Within r2SCAN, ordered AlP0.2As0.8 (#44) (remark: without LO-TO splitting) is found to have a top zone-centre optical mode of 427 1/cm. Within LDA, FeRh3Al2 (P4/mmm) (+3% uniaxial strain along [100], other dimensions held) is found to have a calculated bandgap of 0.00 eV. HfGa2Al (#139) was studied in PET-OMat-S (machine-learned potential), where its GH equals 61.31 GPa, its Young's modulus (Voigt–Reuss–Hill average) equals 151.4 GPa, its elastic tensor component C11 equals 162.6 GPa, its elastic tensor component C12 equals 72.48 GPa, its elastic tensor component C13 equals 55.95 GPa and its elastic tensor component C33 equals 163.2 GPa. Within B3LYP, MnNi2O6 (#162) is found to have a maximum site-projected spin moment of 2.692 μB. LaZn (Pm-3m) was studied in PBEsol (remark: without LO-TO splitting), where its top zone-centre optical mode equals 123 1/cm. TiTaInC (#187) was studied in PBEsol+DMFT, where its maximum dynamically screened moment of a d shell in the paramagnetic state equals 0.061 μB, its highest instantaneous on-site magnetic moment of the d electrons equals 1.557 μB and its effective mass enhancement equals 1.071. Within HSE06+D3(BJ), Hf2ZrSSe5 (#156) is found to have a calculated bandgap of 0.77 eV. LaZnAs (#156) (in the unit cell of LaAuAs) was studied in LDA, where its mean density of states in a window of roughly ±0.2 eV centred on EF equals 0.249 states/eV per atom and its mean magnitude of the group velocity on the Fermi surface equals 3.362 10⁵ m/s.